Computed values

Compound & Theory & Remark & Result \\
\hline
the (11-25)[1-100] symmetric tilt grain boundary in hcp Re & PBEsol & the same calculation in r2SCAN missed its lab check & grain-boundary energy, γ_GB 2.043 J/m2 \\
Σ9 (221)[1-10] symmetric tilt grain boundary in bcc Mo & PBEsol & the same calculation in r2SCAN missed its lab check & grain-boundary energy, γ_GB 2.194 J/m2 \\
(11-23) twin boundary in TaN with the WC structure & PBEsol & not checked against measurements & grain-boundary energy, γ_GB 2.996 J/m2 \\
(1 1 -2 11)[1-100] symmetrical tilt boundary in hexagonal close-packed ruthenium & r²SCAN & this method missed its lab check & grain-boundary energy γ_GB 2.113 J/m2; V_xs/A 0.28 Å \\
Σ3 (110) twist grain boundary in CsCl-type RuAl & PBEsol & not checked against measurements & grain-boundary energy, γ_GB 0.672 J/m2 \\
Σ59 [1-10](553) STGB in FCC Cu & RPBE & the same calculation in r2SCAN missed its lab check & grain-boundary energy, γ_GB 0.710 J/m2 \\
Σ67 (337)[1-10] symmetric tilt grain boundary in rock-salt TaC & r²SCAN & not checked against measurements & grain-boundary energy γ_GB 2.389 J/m2; V_xs/A 0.38 Å \\
the Σ13 (111) twist grain boundary in fcc Al & RPBE & the same calculation in r2SCAN missed its lab check & grain-boundary energy, γ_GB 0.220 J/m2 \\